Computed values

According to DFT-PBEsol, wurtzite-type GaN with lithium substituted on 4.17% and silicon on 8.33% of the cation sites (stress-free, one quasi-random Ga42Si4Li2N48 cell, uniform polarization reversal through the layered hexagonal structure) (remark: the same calculation in r2SCAN+rVV10 missed its lab check; real films switch at far lower fields) has an intrinsic Ec from the steepest slope of the path (forward) of 40.0 MV/cm and an intrinsic Ec from the steepest slope of the path (backward) of 41.5 MV/cm.
At the DFT-PBEsol level, HfO2:Lu (Pca2₁, 6.25% cation-site substitution, 1.56% of O sites vacant for charge balance) ((111) film at 0% biaxial strain, one quasi-random Hf30Lu2O63 cell, uniform polarization reversal through the tetragonal structure) (remark: the same calculation in r2SCAN+rVV10 missed its lab check; real films switch at far lower fields) shows an intrinsic Ec from the steepest slope of the path (forward) of 14.8 MV/cm and an intrinsic Ec from the steepest slope of the path (backward) of 14.3 MV/cm.
According to DFT-r2SCAN, HfO2:La (Pca2₁, 6.25% cation-site substitution, 1.56% of O sites vacant for charge balance) ((111) film at -2% biaxial strain, one quasi-random Hf30La2O63 cell, uniform polarization reversal with oxygen crossing the cation planes, through Pbcm) (remark: the same calculation in r2SCAN+rVV10 missed its lab check; real films switch at far lower fields) has an intrinsic Ec from the steepest slope of the path (forward) of 16.5 MV/cm and an intrinsic Ec from the steepest slope of the path (backward) of 17.1 MV/cm.
At the r2SCAN+rVV10 level, HfO2 (polar orthorhombic, No. 29) doped with Mg and Ta on 6.25% and 12.5% of the cation sites respectively (stress-free, one quasi-random Hf26Ta4Mg2O64 cell, uniform polarization reversal with oxygen crossing the cation planes, through Pbcm) (remark: this method missed its lab check; real films switch at far lower fields) shows an intrinsic Ec from the steepest slope of the path (forward) of 17.2 MV/cm and an intrinsic Ec from the steepest slope of the path (backward) of 18.3 MV/cm.
At the DFT (LDA) level, Gd-doped wurtzite GaN with Gd on 33.3% of cation sites ((0001) film at +2% biaxial strain, one quasi-random Ga32Gd16N48 cell, uniform polarization reversal through the layered hexagonal structure) (remark: the same calculation in r2SCAN+rVV10 missed its lab check; real films switch at far lower fields) shows an intrinsic Ec from the steepest slope of the path (forward) of 25.0 MV/cm and an intrinsic Ec from the steepest slope of the path (backward) of 25.2 MV/cm.
At the DFT-PBEsol level, polar orthorhombic Hf0.25Zr0.75O2 (space group 29) with a cation-site Ti fraction of 6.25% (stress-free, one quasi-random Zr23Hf7Ti2O64 cell, uniform polarization reversal with oxygen crossing the cation planes, through Pbcm) (remark: the same calculation in r2SCAN+rVV10 missed its lab check; real films switch at far lower fields) shows an intrinsic Ec from the steepest slope of the path (forward) of 14.2 MV/cm and an intrinsic Ec from the steepest slope of the path (backward) of 14.2 MV/cm.
According to DFT-PBEsol, vacancy-compensated ZrO2:Al (space group Pca21, 6.25 at.% Al on a cation basis, 1.56% of O sites empty, dopants filling neighboring cation planes ⊥ c in turn) (stress-free, Zr30Al2O63 cell, uniform polarization reversal with oxygen crossing the cation planes, through Pbcm) (remark: the same calculation in r2SCAN+rVV10 missed its lab check; real films switch at far lower fields) has an intrinsic Ec from the steepest slope of the path (forward) of 10.9 MV/cm and an intrinsic Ec from the steepest slope of the path (backward) of 10.9 MV/cm.
At the DFT-r2SCAN level, polar orthorhombic (Pca21) Hf0.5Zr0.5O2 with N on 3.12% of the anion sites and compensating vacancies on 1.56% of the O sites ((111) film at -2% biaxial strain, one quasi-random Hf16Zr16O61N2 cell, uniform polarization reversal through the tetragonal structure) (remark: the same calculation in r2SCAN+rVV10 missed its lab check; the tetragonal structure is distorted; real films switch at far lower fields) shows an intrinsic Ec from the steepest slope of the path (forward) of 9.4 MV/cm and an intrinsic Ec from the steepest slope of the path (backward) of 6.1 MV/cm.
According to DFT-PBEsol, La- and H-doped o-HfO2 (Pca2₁), La on 3.12% of cation sites and H on 1.56% of anion sites (stress-free, one quasi-random Hf31LaO63H cell, uniform polarization reversal with the polar and spacer layers swapping roles) (remark: the same calculation in r2SCAN+rVV10 missed its lab check; another path to the same state is lower; real films switch at far lower fields) has an intrinsic Ec from the steepest slope of the path (forward) of 16.3 MV/cm and an intrinsic Ec from the steepest slope of the path (backward) of 14.5 MV/cm.
According to DFT-r2SCAN, polar orthorhombic (Pca21) Hf0.5Zr0.5O2 with Si on 3.12% of the cation sites and Ce on 3.12% of the cation sites (stress-free, one quasi-random Hf15Zr15SiCeO64 cell, uniform polarization reversal with oxygen crossing the cation planes, through Pbcm) (remark: the same calculation in r2SCAN+rVV10 missed its lab check; real films switch at far lower fields) has an intrinsic Ec from the steepest slope of the path (forward) of 25.8 MV/cm and an intrinsic Ec from the steepest slope of the path (backward) of 19.3 MV/cm.
According to DFT (LDA), polar orthorhombic Hf0.5Zr0.5O2 (space group 29) with a cation-site Ti fraction of 12.5% ((111) film at +2% biaxial strain, one quasi-random Hf14Zr14Ti4O64 cell, uniform polarization reversal through the tetragonal structure) (remark: the same calculation in r2SCAN+rVV10 missed its lab check; real films switch at far lower fields) has an intrinsic Ec from the steepest slope of the path (forward) of 9.6 MV/cm and an intrinsic Ec from the steepest slope of the path (backward) of 9.3 MV/cm.
According to r2SCAN+rVV10, wurtzite GaN with Be on 8.33% of the cation sites and Hf on 8.33% of the cation sites (stress-free, one quasi-random Ga40Be4Hf4N48 cell, uniform polarization reversal through the layered hexagonal structure) (remark: this method missed its lab check; real films switch at far lower fields) has an intrinsic Ec from the steepest slope of the path (forward) of 29.5 MV/cm and an intrinsic Ec from the steepest slope of the path (backward) of 29.9 MV/cm.
According to DFT-r2SCAN, polar orthorhombic (Pca21) ZrO2 with Sr on 6.25% of the cation sites and compensating vacancies on 3.12% of the O sites ((001) film at 0% biaxial strain, one quasi-random Zr30Sr2O62 cell, uniform polarization reversal with oxygen crossing the cation planes, through Pbcm) (remark: the same calculation in r2SCAN+rVV10 missed its lab check; real films switch at far lower fields) has an intrinsic Ec from the steepest slope of the path (forward) of 15.8 MV/cm and an intrinsic Ec from the steepest slope of the path (backward) of 15.8 MV/cm.
At the r2SCAN+rVV10 level, wurtzite-type Al0.75Sc0.25N with zinc substituted on 2.08% and hafnium on 2.08% of the cation sites (stress-free, one quasi-random Al34Sc12HfZnN48 cell, uniform polarization reversal through the layered hexagonal structure) (remark: this method missed its lab check; real films switch at far lower fields) shows an intrinsic Ec from the steepest slope of the path (forward) of 16.6 MV/cm and an intrinsic Ec from the steepest slope of the path (backward) of 15.6 MV/cm.
According to r2SCAN+rVV10, hafnium-doped wurtzite Zn0.67Mg0.33O (4.17% of the cation sites) with 4.17% compensating cation vacancies (stress-free, one quasi-random Zn28Mg16Hf2O48 cell, uniform polarization reversal through the layered hexagonal structure) (remark: this method missed its lab check; real films switch at far lower fields) has an intrinsic Ec from the steepest slope of the path (forward) of 4.4 MV/cm and an intrinsic Ec from the steepest slope of the path (backward) of 5.3 MV/cm.
According to r2SCAN+rVV10, ZrO2 (polar orthorhombic, No. 29) doped with La and W on 12.5% and 6.25% of the cation sites respectively (stress-free, one quasi-random Zr26La4W2O64 cell, uniform polarization reversal through the tetragonal structure) (remark: this method missed its lab check; the path passes a structure below both polar states; probably an upper bound; the tetragonal structure is distorted; real films switch at far lower fields) has an intrinsic Ec from the steepest slope of the path (forward) of 8.2 MV/cm and an intrinsic Ec from the steepest slope of the path (backward) of 9.6 MV/cm.
At the r2SCAN+rVV10 level, Y- and H-doped o-HfO2 (Pca2₁), Y on 6.25% of cation sites and H on 3.12% of anion sites (stress-free, one quasi-random Hf30Y2O62H2 cell, uniform polarization reversal with oxygen crossing the cation planes, through Pbcm) (remark: this method missed its lab check; real films switch at far lower fields) shows an intrinsic Ec from the steepest slope of the path (forward) of 16.7 MV/cm and an intrinsic Ec from the steepest slope of the path (backward) of 16.7 MV/cm.
At the DFT-r2SCAN level, HfO2:Y (Pca2₁, 12.5% cation-site substitution, 3.12% of O sites vacant for charge balance) ((111) film at 0% biaxial strain, one quasi-random Hf28Y4O62 cell, uniform polarization reversal through the tetragonal structure) (remark: the same calculation in r2SCAN+rVV10 missed its lab check; the tetragonal structure is distorted; real films switch at far lower fields) shows an intrinsic Ec from the steepest slope of the path (forward) of 15.8 MV/cm and an intrinsic Ec from the steepest slope of the path (backward) of 7.7 MV/cm.
According to DFT-r2SCAN, HfO2:Nd (Pca2₁, 6.25% cation-site substitution, 1.56% of O sites vacant for charge balance) ((111) film at 0% biaxial strain, one quasi-random Hf30Nd2O63 cell, uniform polarization reversal with the polar and spacer layers swapping roles) (remark: the same calculation in r2SCAN+rVV10 missed its lab check; real films switch at far lower fields) has an intrinsic Ec from the steepest slope of the path (forward) of 13.4 MV/cm and an intrinsic Ec from the steepest slope of the path (backward) of 8.6 MV/cm.
At the DFT-PBEsol level, HfO2 (polar orthorhombic, No. 29) doped with La and P on 3.12% and 3.12% of the cation sites respectively (stress-free, one quasi-random Hf30LaPO64 cell, uniform polarization reversal with the polar and spacer layers swapping roles) (remark: the same calculation in r2SCAN+rVV10 missed its lab check; another path to the same state is lower; real films switch at far lower fields) shows an intrinsic Ec from the steepest slope of the path (forward) of 15.4 MV/cm and an intrinsic Ec from the steepest slope of the path (backward) of 14.3 MV/cm.
According to DFT-r2SCAN, wurtzite-type Al0.67Sc0.33N with magnesium substituted on 4.17% and silicon on 4.17% of the cation sites (stress-free, one quasi-random Al28Sc16Si2Mg2N48 cell, uniform polarization reversal through the layered hexagonal structure) (remark: the same calculation in r2SCAN+rVV10 missed its lab check; real films switch at far lower fields) has an intrinsic Ec from the steepest slope of the path (forward) of 13.0 MV/cm and an intrinsic Ec from the steepest slope of the path (backward) of 13.4 MV/cm.
At the DFT (LDA) level, ZrO2:Ba (Pca2₁, 6.25% cation-site substitution, 3.12% of O sites vacant for charge balance) ((001) film at -2% biaxial strain, one quasi-random Zr30Ba2O62 cell, uniform polarization reversal with oxygen crossing the cation planes, through Pbcm) (remark: the same calculation in r2SCAN+rVV10 missed its lab check; real films switch at far lower fields) shows an intrinsic Ec from the steepest slope of the path (forward) of 17.8 MV/cm and an intrinsic Ec from the steepest slope of the path (backward) of 15.6 MV/cm.
According to DFT-r2SCAN, wurtzite AlN with oxygen substituted on 6.25% of anion sites and a compensating cation-vacancy concentration of 2.08% of cation sites ((0001) film at -2% biaxial strain, Al47N45O3 cell, uniform polarization reversal through the layered hexagonal structure) (remark: the same calculation in r2SCAN+rVV10 missed its lab check; real films switch at far lower fields) has an intrinsic Ec from the steepest slope of the path (forward) of 45.9 MV/cm and an intrinsic Ec from the steepest slope of the path (backward) of 46.0 MV/cm.
According to DFT (LDA), polar orthorhombic (Pca21) Hf0.5Zr0.5O2 with Sc on 12.5% of the cation sites and compensating vacancies on 3.12% of the O sites ((001) film at +2% biaxial strain, one quasi-random Hf14Zr14Sc4O62 cell, uniform polarization reversal through the tetragonal structure) (remark: the same calculation in r2SCAN+rVV10 missed its lab check; the tetragonal structure is distorted; real films switch at far lower fields) has an intrinsic Ec from the steepest slope of the path (forward) of 6.9 MV/cm and an intrinsic Ec from the steepest slope of the path (backward) of 5.4 MV/cm.